Computed values

rhombohedral Ba3Mn2Se8 (space group R-3m)
functional: DFT-r2SCAN
N(E) within ~0.4 eV of E_F: 0.356 states/eV per atom
spin polarization near E_F: 80.66 %
largest local magnetic moment (spin contribution): 2.259 μB

tetragonal CNNb2 (space group P4/nmm)
functional: revPBE
remark: doubtful
N(E) within ~0.4 eV of E_F: 0.459 states/eV per atom